r2SCAN+rVV10 run on (001)-oriented rock-salt MgO/BeO superlattice, P4/nmm phase, 2/2 cation-layer periodicity, no external stress (remark: not checked against measurements; the rock-salt cell is probably only metastable; the structure is a saddle, not a minimum) finished: mean bond distance around Mg = 2.020 Å, minimum bond length around Mg = 1.935 Å, Mg effective coordination number = 5.8, maximum displacement d_max of Mg from its ideal site = 0.10 Å, mean bond distance around Be = 1.824 Å, minimum bond length around Be = 1.605 Å
r2SCAN+rVV10 run on rock-salt MgO with 1 Be for Mg in 16 formula units, (111) film clamped to the lattice of TiN, space group Cm (remark: not checked against measurements) finished: mean bond distance around Mg = 2.100 Å, minimum bond length around Mg = 2.026 Å, Mg effective coordination number = 5.9, maximum displacement d_max of Mg from its ideal site = 0.10 Å, mean bond distance around Be = 1.657 Å, minimum bond length around Be = 1.652 Å